| crystal | symmetry | system | method | remark | result |
|---|---|---|---|---|---|
| scheelite-type CaMoO4 | I41/a | -1.5% uniaxial strain along [110] | PET-OMAD-S (machine-learned potential) | - | energy relative to the unstrained cell 0.868 meV/atom; uniaxial stress, positive in tension -1.471 GPa |
| discandium trisulfide (Sc2S3) | C2/m | -1.5% axial strain in the [010] direction | r²SCAN | without LO-TO splitting | highest zone-center phonon frequency 379 cm⁻¹ |
| CdMgSeTe | R3m | - | MS0 | - | calculated smallest direct gap 1.518 eV |
| InTi4N2S | P-6m2 | - | HSE06 | - | density of states within about 0.2 eV of the Fermi level 0.400 states/eV per atom |
| Ta2Ni | I4/mmm | - | N12 | without LO-TO splitting | highest zone-center phonon frequency 199 cm⁻¹ |
| HgCd2Mg2SeTe4 | Cm | -3% (010) biaxial strain | PBEsol | - | lowest optical phonon at the zone centre (negative if imaginary) 19.57 cm⁻¹ |
| MgIn2Se4 | I-42m | - | r²SCAN | - | calculated band gap 1.55 eV |
| IrCo3Sb4Te4 | R3 | - | SCAN | doubtful: it includes the strain energy of another functional's geometry | energy of mixing from IrSbTe and CoSbTe in the P213 structure 5.812 meV/atom |